* Co2PdPtNi2 (space group P3m1): GGA-PBEsol a-axis lattice constant 2.607 Å, cell parameter along the c axis 12.42 Å, calculated density 12.20 g/cc, avg. NN distance rNN 2.478 Å, min. Pt–1NN distance 2.607 Å, longest Pt–neighbour distance in the first coordination sphere 2.652 Å
* Ba3GeS4 (space group Pm-3m): r²SCAN (remark: doubtful: it includes the strain energy of another functional's geometry) heat of formation -1.67 eV atom⁻¹
* NiCoF4 (space group Cmmm, no. 65), biaxially strained by +1.2% in the (001) plane: LDA+U (remark: doubtful: the cell isn't fully relaxed) magnetic moment 0.17 Bohr magnetons per atom
* MgCaCl4, sheet: PW91 (remark: doubtful: it includes the strain energy of another functional's geometry) heat of formation -2.19 eV atom⁻¹
* Hg4Cd4S7Se (space group Pm, no. 6), (001) biaxial strain, ε∥ = +1%, ε⊥ = 0: GGA-PBEsol calculated energy band gap 0.00 eV
* Sn2InAg (space group C2/m, no. 12): RPBE (remark: doubtful: it includes the strain energy of another functional's geometry) heat of formation 0.08 eV atom⁻¹
* GaAuIn2P4 (space group Pmm2, no. 25): PET-MAD-S 1.6 (machine-learned potential) bulk modulus B0 75 GPa
* ordered Hf0.5Zr0.5N (space group Fdd2, no. 43): GGA-PBEsol density of states within about 0.4 eV of the Fermi energy 0.254 states/eV per atom, ΔE relative to the P-6m2 configuration 0.584 meV per atom